Computed values

Q: What does r2SCAN+rVV10 give for BaAg$_{2}$SiTe$_{2}$S$_{2}$ in C2?
A: The DOS effective mass m$_{d}$* of the conduction band is 0.59 m₀, the effective DOS N$_{c}$ (T = 300 K) is 1.1e+19 per cm³, the energy of the next conduction band above the lowest one is 1.31 eV, the hole effective mass m$_{h}$* is 0.36 m₀, the density of states effective mass of holes is 0.39 m₀ and the effective density of states in the valence band at 300 K is 6.1e+18 per cm³.

Q: What does r2SCAN+U give for La$_{2}$CoGeO$_{6}$ in P2$_{1}$/c?
A: The DOS effective mass m$_{d}$* of the conduction band is 27 m₀, the effective DOS N$_{c}$ (T = 300 K) is 3.5e+21 per cm³, the energy distance to the next-lowest conduction band with the same spin orientation is 0.00 eV, the hole effective mass m$_{h}$* is 3.5 m₀, the density of states effective mass of holes is 3.5 m₀ and the effective density of states in the valence band at 300 K is 1.6e+20 per cm³.

Q: What does r2SCAN+rVV10 give for Cs$_{2}$Li$_{2}$CdCl$_{6}$ in C2/m?
A: The DOS effective mass m$_{d}$* of the conduction band is 0.53 m₀, the effective DOS N$_{c}$ (T = 300 K) is 9.7e+18 per cm³, the energy of the next conduction band above the lowest one is 1.61 eV, the hole effective mass m$_{h}$* is 1.9 m₀, the density of states effective mass of holes is 5.1 m₀ and the effective density of states in the valence band at 300 K is 2.9e+20 per cm³.

Task: estimate the r²SCAN result for Ag2ZnF5 in Cc.
Answer: DOS effective mass m$_{d}$* of the conduction band 7.7 m₀, effective DOS N$_{c}$ (T = 300 K) 5.4e+20 per cm³, energy distance to the next-lowest conduction band with the same spin orientation 0.00 eV, energy offset to the CBM of the other spin channel 2.02 eV, hole effective mass m$_{h}$* 9.0 m₀ and density of states effective mass of holes 8.6 m₀

Task: estimate the r²SCAN result for Ca$_{3}$WO$_{6}$ in C2/m.
Answer: DOS effective mass m$_{d}$* of the conduction band 2.0 m₀, effective DOS N$_{c}$ (T = 300 K) 7.1e+19 per cm³, energy of the next conduction band above the lowest one 0.30 eV, hole effective mass m$_{h}$* 7.0 m₀, density of states effective mass of holes 17 m₀ and effective density of states in the valence band at 300 K 1.7e+21 per cm³

Task: estimate the r²SCAN result for NaTl$_{3}$Mo$_{2}$O$_{8}$ in P$\bar{3}$m1.
Answer: DOS effective mass m$_{d}$* of the conduction band 3.3 m₀, effective DOS N$_{c}$ (T = 300 K) 1.5e+20 per cm³, energy of the next conduction band above the lowest one 0.00 eV, hole effective mass m$_{h}$* 1.1 m₀, density of states effective mass of holes 1.2 m₀ and effective density of states in the valence band at 300 K 3.1e+19 per cm³

Q: What does r²SCAN give for La$_{2}$NpPuN$_{6}$ in P2$_{1}$/c?
A: The DOS effective mass m$_{d}$* of the conduction band is 11 m₀, the effective DOS N$_{c}$ (T = 300 K) is 8.9e+20 per cm³, the energy distance to the next-lowest conduction band with the same spin orientation is 0.12 eV, the hole effective mass m$_{h}$* is 8.7 m₀, the density of states effective mass of holes is 7.1 m₀ and the effective density of states in the valence band at 300 K is 4.7e+20 per cm³.

Q: What does r²SCAN give for Bi(BF$_{4}$)$_{3}$ in P6$_{3}$/m?
A: The DOS effective mass m$_{d}$* of the conduction band is 4.3 m₀, the effective DOS N$_{c}$ (T = 300 K) is 2.3e+20 per cm³, the energy of the next conduction band above the lowest one is 0.00 eV, the hole effective mass m$_{h}$* is 12 m₀, the density of states effective mass of holes is 21 m₀ and the effective density of states in the valence band at 300 K is 2.5e+21 per cm³.